Computed values

HSE06 predicts that Mn on Si's site in 4H-SiC (P63mc) (in its lowest form at each charge) (remark: a doubtful electronic state; it may have changed its form; not checked against measurements) has a change in defect formation energy at -1% strain under uniaxial stress along [100], charge state -1, Fermi level at the VBM of -54 meV.